Simulation summary

[r²SCAN] am-InGaZnO4, O atom (bonded to 1 In and 2 Ga; 3.44 Å from the defect) at an O vacancy holding one H (charge +1; as H on metal; the missing O was bonded to 3 In and 1 Zn; nearest metals Zn at 1.8 Å, In at 2.2 Å, In at 2.3 Å, In at 2.5 Å and Zn at 3.0 Å) (remark: such values missed their lab check; a learned potential made the glass): quadrupole coupling C_Q of ¹⁷O = 4.50 MHz, field-gradient asymmetry η = 0.52